First-principles data

Crystal	Symmetry	System	Theory	Result
cubic V₃Mo₅	Im-3m, No. 229	-	DFT-r2SCAN	electron-phonon coupling constant λ 0.268; electrons' mean free path at 300 K 14.85 nm
rhombohedral Ta₂Ni₃Ir	R-3m, No. 166	-	SevenNet-l3i5 (machine-learned potential)	formation energy -0.34 eV/atom
hexagonal FrYO₂	P6₃/mmc, No. 194	-	DFT-HSE06	mean electron effective mass 0.40 m_e
rhombohedral Hf₂Cr₃Mn	R-3m, No. 166	+3.6% uniaxial deformation along [11-20]	vdW-DF3-opt1	density of states within about 0.2 eV of the Fermi level 0.706 states/eV per atom; energy relative to the unstrained cell 11.22 meV/atom; uniaxial stress, positive in tension 7.023 GPa
rhombohedral In₄AlPSb₄	R3m, No. 160	-	DFT-r2SCAN	formation energy -0.24 eV/atom
RhPSe	P213	-	HISS	volume 16.1 Å³/atom
tetragonal Fr₂WOCl₅	I4mm, No. 107	+2% biaxial strain parallel to (001)	DFT-r2SCAN	volume 32.1 Å³/atom
tetragonal AgZn₂InSe₄	I-42m, No. 121	-	vdW-DF3-opt2	mean electron effective mass 0.04 m_e
rhombohedral Mg₂IrAl₃	R-3m, No. 166	-	DFT-r2SCAN	resistivity times mean free path, ρλ (along c) 15.39 10⁻¹⁶ Ω m²
rhombohedral PbZn₄S₂Se₃	R3m, No. 160	cell parameters taken from HgZn₄S₂Se₃	DFT-HSE06	mean distance to the nearest neighbour 2.406 Å; mean distance from the Pb site to its 4 nearest neighbours 2.778 Å
tetragonal NaCu₂VSe₄	P-42m, No. 111	-	PET-OMAD-S (machine-learned potential)	formation energy -0.58 eV/atom
orthorhombic Sr₂ZnSbAs	Cmc2₁, No. 36	-	DFT-HSE06	computed smallest direct gap 1.391 eV